Computed values

According to PBE+D4, S(C)^{0} in In2CS (R3m) (28 atoms per supercell, pure elements as reference) (remark: doubtful: it includes the strain energy of another functional's geometry) has an E_form of -2.55 eV.